Within r²SCAN, the (110) Rh3SnB surface (I4/mcm) is found to have a surface energy γ of 1.69 J m-2.
the (101) Li4Ti11O24 surface (P1) was studied in r²SCAN, where its surface energy γ equals 0.63 J m-2.
the (103) CeCu2Ge2 surface (I4/mmm) was studied in r²SCAN, where its surface energy γ equals 1.07 J m-2.
The (112) surface of Pt2MnAl (I4/mmm) was studied in r²SCAN, where its surface energy γ equals 1.42 J m-2.
The (112) surface of TaNi2 (I4/mmm) (no spin) was studied in r²SCAN, where its surface energy γ equals 2.65 J m-2.
Within r²SCAN, the (100) ZrPd2Cu surface (Pmmn) is found to have a surface energy γ of 1.67 J m-2.
Within r²SCAN, the (301) Al7RhTi8N16 surface (P-1) is found to have a surface energy γ of 1.32 J m-2.
the (10-11) LaPt4Ga6 surface (P-6m2) was studied in r2SCAN+rVV10, where its surface energy γ equals 1.42 J m-2.
the (103) CaNi2Ge2 surface (I4/mmm) (no spin) was studied in r²SCAN, where its surface energy γ equals 1.05 J m-2.
The (010) surface of Na4Sn3S8 (C2/c) was studied in r²SCAN, where its surface energy γ equals 0.32 J m-2.
the (010) Mn3FeGe2 surface (Amm2) (no spin) was studied in r2SCAN+rVV10 (remark: perhaps lowered by a distortion), where its surface energy γ equals 1.78 J m-2.
Within r²SCAN, the (21-31) surface of Er3CuAu2Al3 (P-62m) is found to have a surface energy γ of 1.45 J m-2.
Within r²SCAN, the (101) Zn3O(SO4)2 surface (P21/m) is found to have a surface energy γ of 0.52 J m-2.
Within r²SCAN, the (0001) alpha-Si3N4 surface is found to have a surface energy γ of 2.76 J m-2. Experiment gives Si3N4 (phase not stated) a mean surface energy of 1.8 J/m² (powder, clean, not oxidised).
the (112) ReCd7In16Ge8As32 surface (I-42m) was studied in r2SCAN+rVV10, where its surface energy γ equals 0.79 J m-2.
the (100) Zn2Ni3SnO8 surface (C2/m) was studied in r²SCAN, where its surface energy γ equals 1.13 J m-2.